DFT results

We ran SevenNet-l3i5 (machine-learned potential) on spinel cadmium chromium sulfide in Fd-3m and found that its shear modulus (VRH average) is 26.76 GPa, its Young's modulus E in the Hill approximation is 71.98 GPa, its elastic stiffness c11 is 102.4 GPa, its elastic stiffness c12 is 65.03 GPa and its elastic stiffness c44 is 34.06 GPa. Experiment gives GaAs (F-43m) a shear modulus of 47 GPa (polycrystal, 298 K) and a Young's modulus of 116 GPa. When rock-salt gallium arsenide in Fm-3m is calculated with GFN1-xTB (tight binding), the shear modulus (VRH average) is 19.91 GPa, the Young's modulus E in the Hill approximation is 54.41 GPa and the energy difference ΔE with respect to the wurtzite phase is 209.7 meV atom⁻¹. When Mn2Fe4CdGe in R-3m is calculated with MACE-MPA-0 (machine-learned potential), the shear modulus (VRH average) is 39.16 GPa, the Young's modulus E in the Hill approximation is 107.2 GPa, the elastic stiffness c11 is 246.9 GPa, the elastic stiffness c12 is 95.07 GPa, the elastic stiffness c13 is 82.28 GPa and the elastic stiffness c33 is 211.7 GPa. When In4GaBP6 in Cm is calculated with PET-OMAD-S (machine-learned potential), the shear modulus (VRH average) is 37.06 GPa, the Young's modulus E in the Hill approximation is 95.30 GPa, the Hill-averaged Poisson ratio is 0.286, the H_V (empirical estimate) is 5.597 GPa, the polycrystalline longitudinal elastic wave velocity v_l is 5.178 km/s and the S-wave velocity of the polycrystalline material is 2.836 km/s. We ran PET-MAD-S 1.6 (machine-learned potential) on Nb7Mo in Pm-3 and found that its shear modulus (VRH average) is 48.94 GPa, its Young's modulus E in the Hill approximation is 131.3 GPa, its elastic stiffness c11 is 224.5 GPa, its elastic stiffness c12 is 94.96 GPa, its elastic stiffness c44 is 40.52 GPa and its Hill-averaged Poisson ratio is 0.342. When Ni2InAl in P4/mmm is calculated with MACE-MPA-0 (machine-learned potential), the shear modulus (VRH average) is 47.25 GPa, the Young's modulus E in the Hill approximation is 127.9 GPa, the elastic stiffness c11 is 233.8 GPa, the elastic stiffness c12 is 66.61 GPa, the elastic stiffness c13 is 134.7 GPa and the elastic stiffness c33 is 165.9 GPa. When CoVSi2 in Pmmm is calculated with PET-OMat-S (machine-learned potential), the shear modulus (VRH average) is 37.17 GPa and the Young's modulus E in the Hill approximation is 104.4 GPa. When GaAl2N3 in I-4m2 is calculated with DFT-PBEsol, the shear modulus (VRH average) is 114.3 GPa, the Young's modulus E in the Hill approximation is 287.5 GPa, the elastic stiffness c11 is 390.5 GPa, the elastic stiffness c12 is 49.37 GPa and the elastic stiffness c13 is 155.5 GPa.